compound  symmetry  case  theory  density of electronic states g(E) within roughly 0.4 eV on either side of the Fermi level [states/eV per atom]
Y$_{3}$Co$_{2}$Al$_{9}$  C2/m  neutral antisite Co on the Y sublattice (17-fold site), 28-atom supercell  LDA  0.584